Calculated properties

revTPSS gives TiAs (P6_3/mmc, hexagonal) a N(E) within ~0.4 eV of EF of 0.523 states/eV per atom.
r2SCAN+rVV10 predicts that a phosphorus-on-sulfur substitution (site 3 of 4) in NbTa3S8 (C2/m, monoclinic) (6.25% P substitution) has a N(E) within ~0.4 eV of EF of 0.421 states/eV per atom.
DFT-LDA predicts that a neutral sulfur vacancy defect (next to 1 Cu and 3 Ga) in GaCuS2 (Pmn2_1, orthorhombic) (32 atoms per supercell) has a N(E) within ~0.4 eV of EF of 0.222 states/eV per atom.
DFT (PBE) gives N substituting for C (next to 3 Ta and 3 Ti) in Ta2TiC3 (P-3m1) (1 in 12) a N(E) within ~0.4 eV of EF of 0.337 states/eV per atom.
DFT (PBEsol) gives a neutral Ge vacancy (site 4 of 6) in SnGe6C (P3m1) (32-atom cell) a N(E) within ~0.4 eV of EF of 0.235 states/eV per atom.
DFT (PBEsol) predicts that Co2W2BP (Pmn2_1, orthorhombic) has a N(E) within ~0.4 eV of EF of 0.614 states/eV per atom.
DFT (PBEsol) predicts that a neutral Rh-on-As antisite in Rh2As (Fm-3m) (24-atom cell) has a N(E) within ~0.4 eV of EF of 0.632 states/eV per atom.
r2SCAN meta-GGA predicts that a zinc-on-aluminum substitution in Al2CuIr (P4/mmm, tetragonal) (25% Zn substitution) has a N(E) within ~0.4 eV of EF of 0.262 states/eV per atom.
DFT (PBE) gives Mn8ZrHf3 (P3m1, trigonal) a N(E) within ~0.4 eV of EF of 1.219 states/eV per atom, a spin polarization around the Fermi energy of 15.53 % and a highest spin magnetic moment among all atomic sites of 0.963 Bohr magnetons.
DFT (PBEsol) gives Cu substituting for Ir (site 2 of 2) in VIr3 (I4/mmm) (1 in 24) a N(E) within ~0.4 eV of EF of 0.779 states/eV per atom.
optB88-vdW predicts that a hafnium-on-tantalum substitution in WC-type TaN (1/18 substitution) (remark: doubtful) has a N(E) within ~0.4 eV of EF of 0.140 states/eV per atom.
DFT (PBE) predicts that a nitrogen-on-carbon substitution in Ti2CO (R-3m, rhombohedral) (1/7 substitution) has a N(E) within ~0.4 eV of EF of 0.397 states/eV per atom.
PBE+D3(BJ) predicts that a neutral niobium vacancy defect in MoNbS2Se2 (P-6m2, hexagonal) (24 atoms per supercell) has a N(E) within ~0.4 eV of EF of 0.383 states/eV per atom.
r2SCAN meta-GGA predicts that RhNb (P4/mmm, tetragonal) has a N(E) within ~0.4 eV of EF of 0.844 states/eV per atom.
DFT (PBEsol) gives a neutral lithium vacancy defect (12-fold site) in Li15Si4 (I-43d, cubic) (38 atoms per supercell) (remark: doubtful) a N(E) within ~0.4 eV of EF of 0.315 states/eV per atom.
DFT-LDA gives neutral boron at an interstitial site in Pt (Fm-3m, cubic) (27 atoms per supercell) (remark: doubtful) a N(E) within ~0.4 eV of EF of 1.351 states/eV per atom.
r2SCAN meta-GGA gives TiZrH2 (Pm, monoclinic) a N(E) within ~0.4 eV of EF of 0.533 states/eV per atom.
DFT (PBEsol) predicts that GaRu3 (P6_3/mmc, hexagonal) has a N(E) within ~0.4 eV of EF of 1.290 states/eV per atom.
DFT (PBEsol) gives tetragonal Al3Zr a N(E) within ~0.4 eV of EF of 0.269 states/eV per atom.
optB88-vdW gives Sn2CGe (P-4m2, tetragonal) a N(E) within ~0.4 eV of EF of 0.216 states/eV per atom.
optB88-vdW predicts that ZnAuTi2Hf2 (Cm, monoclinic) has a N(E) within ~0.4 eV of EF of 0.721 states/eV per atom.
r2SCAN meta-GGA gives LiSr (Pm-3m, cubic) a N(E) within ~0.4 eV of EF of 0.881 states/eV per atom.
DFT (PBE) gives In4PAs2Sb (Cmmm, orthorhombic) a N(E) within ~0.4 eV of EF of 0.488 states/eV per atom.
DFT (PBE) gives a zirconium-on-titanium substitution in TiLiO2 (I4_1/amd, tetragonal) (1/8 substitution) a N(E) within ~0.4 eV of EF of 0.313 states/eV per atom.